the reaction CH2ICHO* → CH2ICH* + O* on Ru(0001) by harmonic transition-state theory on RPBE//rev-vdW-DF2 (remark: further bonds break past the saddle) -> log10 k_f(200 °C) in s⁻¹ 0.9, log10 k_f(300 °C) in s⁻¹ 3.1, log10 k_f(400 °C) in s⁻¹ 4.7, log10(k_rev/s⁻¹) at 300 °C, per site at unit coverages -5.7, base-10 logarithm of the reactive sticking coefficient at 300 °C -10.3